DFT results

crystal & space group & case & theory & remark & E$_{ads}$(H) from HSE06+D4 [eV] & HSE06+D4 adsorption energy difference (H minus S) [eV] \\
\hline
Pd7Ge & Fm-3m & (111) surface & the study of adsorption in HSE06+D4 (starting from r2SCAN's structures) & on one of two sides that nearly tie & -0.88 & 0.97 \\